r²SCAN predicts that Ac2 Au3 Zn1 in Fmmm, no. 69 has a net magnetic moment μ of 0.0 Bohr magnetons per atom.